DFT results

formula & case & functional & remark & l = 0 component of the spin population in the atom's PAW augmentation sphere [electrons] & atomic p spin population (PAW sphere) [electrons] & l = 2 spin population in the atom's PAW augmentation sphere [electrons] \\
\hline
amorphous phase of InGaZnO₄ (270 K/ps quench) & In atom (neighbours O at 2.04, 2.05, 2.11, 2.20 and 2.36 Å; nearest metal Zn at 3.06 Å; 4.36 Å from the defect) at interstitial H (charge 0; as H on metal; nearest metals Zn at 1.8 Å, In at 2.1 Å, In at 2.7 Å, Ga at 3.2 Å and In at 3.5 Å) & LAK on r2SCAN geometries & a learned potential made the glass; the structure isn't a minimum in HSE06; this form is never the stable one in HSE06 & -0.002 & 0.000 & 0.001 \\